Calculated properties

crystal & symmetry & system & theory & remark & result \\
\hline
Si & - & carbon-carbon pair (C_{Si}–C_{i}), in its lowest form at each charge & DD-r2SCAN & the spin is unsure & relaxation volume of the defect with charge 0 -6.7 Å3; minimum dE_f/dε over defect orientations for biaxial tensile strain in the (001) plane, charge state 0 -35 meV/%; largest (most positive or least negative) strain derivative of the formation energy among defect orientations, (001) biaxial tension, q = 0 227 meV/%; lowest slope of formation energy vs. tensile strain among defect orientations, uniaxial stress along [110], charge 0 -17 meV/%; strain derivative of the defect formation energy for uniaxial stress along [110] (tensile strain positive), charge state 0, maximum over defect orientations 106 meV/% \\
Al2Y & Fd-3m & Al on Y's site & DFT (r2SCAN) & - & Ω_rel (supercell size: 192 sites) -7.7 Å3; shortest defect–Y distance 3.25 Å; Q_Bader(Al), defect atom -0.10 e \\
AlAs & - & vacancy-vacancy pair (V_{Al}–V_{As}), in its lowest form at each charge & DD-r2SCAN & not checked against measurements & relaxation volume of the defect with charge 0 0.4 Å3; formation energy sensitivity to equibiaxial tensile strain in the (001) plane for the defect with charge 0, ∂E_form/∂ε -2 meV/%; lowest slope of formation energy vs. tensile strain among defect orientations, uniaxial stress along [110], charge 0 -18 meV/%; strain derivative of the defect formation energy for uniaxial stress along [110] (tensile strain positive), charge state 0, maximum over defect orientations 16 meV/% \\
Al3Ta & I4/mmm & tantalum antisite on the aluminum site, the 2b Al site, D022 structure & DFT (r2SCAN) & - & Ω_rel (supercell size: 256 sites) 5.9 Å3; shortest defect–Ta distance 2.79 Å; Q_Bader(Ta), defect atom -0.10 e \\
zircon (ZrSiO4) & - & vacancy-hydrogen pair (V_{Zr}–H_{i}), in its lowest form at each charge & DD-r2SCAN & not checked against measurements & relaxation volume for q = -1, EF at the VBM 3.9 Å3; relaxation volume ΔV_rel of the -1 charge state, Fermi energy at the conduction band edge -0.4 Å3; sensitivity of the defect formation energy to biaxial tensile strain in the (001) plane, charge state -1, electron chemical potential at the VBM -3 meV/%; strain derivative of the defect formation energy for uniaxial stress along [100] (tensile strain positive), charge state -1, EF at the VBM, minimum over defect orientations -62 meV/%; maximum strain derivative of the defect formation energy over orientations, uniaxial tension along [100], charge state -1, Fermi level at the VBM 60 meV/% \\
GaAs & - & substitutional carbon impurity at the arsenic site, in its lowest form at each charge & hybrid DFT (HSE06) & - & relaxation volume for q = -1, EF at the VBM -28.1 Å3; relaxation volume ΔV_rel of the -1 charge state, Fermi energy at the conduction band edge -46.9 Å3; sensitivity of the defect formation energy to biaxial tensile strain in the (001) plane, charge state -1, electron chemical potential at the VBM 146 meV/%; ∂E_form/∂ε for [110] uniaxial loading with free lateral relaxation, tensile strain positive, charge -1, Fermi energy at the VBM 71 meV/% \\
RhSi & P2_13 & silicon self-interstitial, Si-Si dumbbell on Si's site, lowest such form found & DFT (r2SCAN) & - & Ω_rel (supercell size: 128 sites) 20.5 Å3 \\
CsCl-type RuAl & - & substitutional hafnium impurity at the ruthenium site & RPBE & not checked against measurements & Ω_rel 10.2 Å3; dE_f/dε for biaxial strain in the (001) plane, tension positive -131 meV/%; strain coefficient of the formation energy for uniaxial stress along [100], tension positive -45 meV/% \\
wurtzite AlN & P63mc & B on Al's site next to Ge on Al's site, in its lowest form at each charge & DFT (r2SCAN) & not checked against measurements & relaxation volume for q = -1, EF at the VBM 3.5 Å3; relaxation volume ΔV_rel of the -1 charge state, Fermi energy at the conduction band edge -3.2 Å3; sensitivity of the defect formation energy to biaxial tensile strain in the (001) plane, charge state -1, electron chemical potential at the VBM -145 meV/%; strain derivative of the defect formation energy for uniaxial stress along [100] (tensile strain positive), charge state -1, EF at the VBM, minimum over defect orientations -115 meV/%; maximum strain derivative of the defect formation energy over orientations, uniaxial tension along [100], charge state -1, Fermi level at the VBM 76 meV/% \\
Mo & Im-3m & off-center H on Mo's site & DFT (r2SCAN) & - & Ω_rel (supercell size: 216 sites) -5.0 Å3; shortest defect–Mo distance 1.88 Å; Δr(H), displacement of the defect atom from the site centre 1.26 Å; Q_Bader(H), defect atom -0.41 e \\
4H-SiC & P63mc & Se on Si's site next to a vacancy of Si, in the lowest form on its migration path & hybrid DFT (HSE06) & a rival form or path lies close; not checked against measurements & relaxation volume for q = -2, EF at the VBM 1.1 Å3; relaxation volume ΔV_rel of the -2 charge state, Fermi energy at the conduction band edge 0.3 Å3 \\
θ-Al2O3 & C2/m & oxygen vacancy, in its lowest form at each charge & hybrid DFT (HSE06) & not checked against measurements & relaxation volume for q = +2, EF at the VBM 1.9 Å3; relaxation volume ΔV_rel of the +2 charge state, Fermi energy at the conduction band edge 16.5 Å3; sensitivity of the defect formation energy to biaxial tensile strain in the (001) plane, charge state +2, electron chemical potential at the VBM 66 meV/%; ∂E_form/∂ε for [100] uniaxial loading with free lateral relaxation, tensile strain positive, charge +2, Fermi energy at the VBM 42 meV/% \\
HfZrO4 & Pc & Ti on Hf's site next to interstitial H, an ordered alloy, in its lowest form at each charge & hybrid DFT (HSE06) & not checked against measurements & relaxation volume for q = +1, EF at the VBM -3.3 Å3; relaxation volume ΔV_rel of the +1 charge state, Fermi energy at the conduction band edge -1.5 Å3; sensitivity of the defect formation energy to biaxial tensile strain in the (001) plane, charge state +1, electron chemical potential at the VBM 65 meV/%; ∂E_form/∂ε for [100] uniaxial loading with free lateral relaxation, tensile strain positive, charge +1, Fermi energy at the VBM -8 meV/% \\
beta-Ga2O3 & C2/m & substitutional copper impurity at the gallium site, in its lowest form at each charge & DD-r2SCAN & not checked against measurements & relaxation volume of the defect with charge 0 -1.2 Å3 \\
GaP & - & substitutional nitrogen impurity at the phosphorus site, in its lowest form at each charge & DD-r2SCAN & not checked against measurements & relaxation volume of the defect with charge 0 -21.9 Å3; formation energy sensitivity to equibiaxial tensile strain in the (001) plane for the defect with charge 0, ∂E_form/∂ε 142 meV/%; formation energy change per unit tensile strain under [110] uniaxial stress, defect charge 0 70 meV/% \\
B20 CoSi & P213 & Sn on Si's site & DFT (PBEsol) & not checked against measurements & Ω_rel 9.5 Å3; dE_f/dε for biaxial strain in the (001) plane, tension positive -175 meV/%; strain coefficient of the formation energy for uniaxial stress along [100], tension positive -63 meV/% \\
NiSi2 & Fm-3m & titanium in an interstitial position & DFT (r2SCAN) & the real crystal may never be dilute in its defects & Ω_rel (supercell size: 192 sites) 13.5 Å3; shortest defect–Si distance 2.46 Å; Q_Bader(Ti), defect atom 1.08 e \\
Ni & - & substitutional yttrium impurity & RPBE & this method missed its lab check & Ω_rel 14.4 Å3; dE_f/dε for biaxial strain in the (111) plane, tension positive -228 meV/%; strain coefficient of the formation energy for uniaxial stress along [100], tension positive -46 meV/% \\
BN & F-43m & oxygen-hydrogen pair (O_{N}–H_{i}), in its lowest form at each charge & DFT (r2SCAN) & the pair may not be bound; not checked against measurements & relaxation volume for q = +2, EF at the VBM 5.3 Å3; relaxation volume ΔV_rel of the +2 charge state, Fermi energy at the conduction band edge 6.4 Å3; minimum dE_f/dε over defect orientations for biaxial tensile strain in the (001) plane, q = +2, EF at the VBM -217 meV/%; max. slope of formation energy vs. (001) biaxial tensile strain across orientational variants of the defect, q = +2, EF = VBM -176 meV/%; strain derivative of the defect formation energy for uniaxial stress along [110] (tensile strain positive), charge state +2, EF at the VBM, minimum over defect orientations -182 meV/%; maximum strain derivative of the defect formation energy over orientations, uniaxial tension along [110], charge state +2, Fermi level at the VBM -37 meV/% \\
baddeleyite-type HfO2 & - & substitutional calcium impurity at the hafnium site, in its lowest form at each charge & hybrid DFT (HSE06) & a doubtful state; not checked against measurements & relaxation volume of the defect with charge 0 5.9 Å3; formation energy sensitivity to equibiaxial tensile strain in the (001) plane for the defect with charge 0, ∂E_form/∂ε -148 meV/%; formation energy change per unit tensile strain under [100] uniaxial stress, defect charge 0 -58 meV/% \\
cubic ZnS & - & hydrogen-hydrogen pair (H_{i}–H_{i}), in its lowest form at each charge & DFT (r2SCAN) & the pair may not be bound; not checked against measurements & relaxation volume for q = +2, EF at the VBM 28.6 Å3; relaxation volume ΔV_rel of the +2 charge state, Fermi energy at the conduction band edge 47.3 Å3; minimum dE_f/dε over defect orientations for biaxial tensile strain in the (001) plane, q = +2, EF at the VBM -119 meV/%; max. slope of formation energy vs. (001) biaxial tensile strain across orientational variants of the defect, q = +2, EF = VBM -105 meV/%; strain derivative of the defect formation energy for uniaxial stress along [110] (tensile strain positive), charge state +2, EF at the VBM, minimum over defect orientations -75 meV/%; maximum strain derivative of the defect formation energy over orientations, uniaxial tension along [110], charge state +2, Fermi level at the VBM -48 meV/% \\
RhAl & Pm-3m & off-center N on the Rh site & DFT (r2SCAN) & - & Ω_rel (supercell size: 216 sites) -0.6 Å3; shortest defect–Al distance 1.95 Å; Δr(N), displacement of the defect atom from the site centre 1.20 Å; Q_Bader(N), defect atom -2.25 e \\
NiSi & Pnma & substitutional magnesium impurity at the silicon site & DFT (r2SCAN) & - & Ω_rel (supercell size: 192 sites) 4.0 Å3; shortest defect–Ni distance 2.43 Å; Δr(Mg), displacement of the defect atom from the site centre 0.19 Å; Q_Bader(Mg), defect atom 1.59 e \\
monoclinic ZrO2 & P21/c & F on O's site next to interstitial F, in its lowest form at each charge & DFT (r2SCAN) & not checked against measurements & relaxation volume for q = +1, EF at the VBM 3.7 Å3; relaxation volume ΔV_rel of the +1 charge state, Fermi energy at the conduction band edge 3.8 Å3 \\
rock-salt TiC & Fm-3m & substitutional scandium impurity at the titanium site & DFT (r2SCAN) & not checked against measurements & Ω_rel 4.3 Å3; dE_f/dε for biaxial strain in the (001) plane, tension positive -106 meV/%; strain coefficient of the formation energy for uniaxial stress along [100], tension positive -42 meV/% \\
theta-TaN & P-6m2 & substitutional silicon impurity at the tantalum site & DFT (r2SCAN) & a doubtful electronic state; not checked against measurements & Ω_rel -1.4 Å3; dE_f/dε for biaxial strain in the (001) plane, tension positive 157 meV/%; strain coefficient of the formation energy for uniaxial stress along [100], tension positive 56 meV/% \\
rutile SnO2 & - & substitutional nitrogen impurity at the oxygen site, in its lowest form at each charge & hybrid DFT (HSE06) & not checked against measurements & relaxation volume for q = -1, EF at the VBM 3.5 Å3; relaxation volume ΔV_rel of the -1 charge state, Fermi energy at the conduction band edge -5.3 Å3; sensitivity of the defect formation energy to biaxial tensile strain in the (001) plane, charge state -1, electron chemical potential at the VBM -54 meV/%; ∂E_form/∂ε for [100] uniaxial loading with free lateral relaxation, tensile strain positive, charge -1, Fermi energy at the VBM -11 meV/% \\
diamond (C) & - & tungsten in an interstitial position, in the lowest form on its migration path & DFT (r2SCAN) & a rival form or path lies close; this method missed its lab check & relaxation volume of the defect with charge 0 24.3 Å3 \\
rutile GeO2 & - & substitutional nickel impurity at the germanium site, in its lowest form at each charge & DD-r2SCAN & not checked against measurements & relaxation volume for q = -2, EF at the VBM 6.5 Å3; relaxation volume ΔV_rel of the -2 charge state, Fermi energy at the conduction band edge -10.2 Å3 \\
beta-Si3N4 & P63/m & interstitial Ir, in its lowest form at each charge & hybrid DFT (HSE06) & not checked against measurements & relaxation volume for q = +1, EF at the VBM 3.2 Å3; relaxation volume ΔV_rel of the +1 charge state, Fermi energy at the conduction band edge 5.4 Å3 \\
CuAu-type In0.5Ga0.5As & - & silicon-vacancy pair (Si_{Ga}–V_{In}), an ordered alloy, in its lowest form at each charge & DFT (r2SCAN) & not checked against measurements & relaxation volume of the defect with charge 0 -28.5 Å3; formation energy sensitivity to equibiaxial tensile strain in the (001) plane for the defect with charge 0, ∂E_form/∂ε 215 meV/%; formation energy change per unit tensile strain under uniaxial stress along [100] (tetragonal axes), lowest value over orientations, q = 0 97 meV/%; strain coefficient of the formation energy (tension positive) for uniaxial loading along [100] of the tetragonal cell with free lateral relaxation, most positive over orientations, charge 0 115 meV/% \\
GaN & - & gallium self-interstitial, in its lowest form at each charge & hybrid DFT (HSE06) & not checked against measurements & relaxation volume for q = +2, EF at the VBM 18.1 Å3; relaxation volume ΔV_rel of the +2 charge state, Fermi energy at the conduction band edge 30.3 Å3; sensitivity of the defect formation energy to biaxial tensile strain in the (001) plane, charge state +2, electron chemical potential at the VBM -314 meV/%; ∂E_form/∂ε for [100] uniaxial loading with free lateral relaxation, tensile strain positive, charge +2, Fermi energy at the VBM -107 meV/% \\